With r2SCAN+rVV10, we obtain for a surface Ta atom (bonded to 5 N, and to C of the adsorbate; 0.5 Å below the adsorbate-free surface's top heavy atom; one of 2 alike) beside intact adsorbed pyrrole on adsorbate-free cubic-phase TaN(100) with structural distortion (coverage 0.65 × 10¹⁴ cm⁻²) (remark: the thin slab distorts; the surface is metastable, as it has a lower form) a d<sub>min</sub>(Ta–N) of 2.19 Å, a largest bonded Ta–N distance of 2.35 Å and a Ta–C(ads) bond length of 2.29 Å.